crystal  space group  case  method  result  experiment
LiI  P63mc  (10-10) surface  band alignment in G0W0 (on r2SCAN's bands)  ionization energy (G0W0) 8.60 eV  LiI (Fm-3m): ionisation energy = 7.3 eV (photoemission threshold)
O₃PaTl  Pm3̄m  -  hybrid DFT (HSE06)  calculated smallest direct band-gap energy E_g,dir 4.20 eV  -